DFT results

| formula | case | theory | remark | E_seg vs. substitutional solute in bulk IrAl (E_seg < 0: segregation favored) [eV] |
|---|---|---|---|---|
| Al-site Cu at the [1-10] symmetric tilt Σ3 (112) grain boundary in CsCl-type IrAl | substituted for the most compressed Al atom, one solute atom per 0.88 nm² of grain boundary | r²SCAN | not checked against measurements | 0.39 |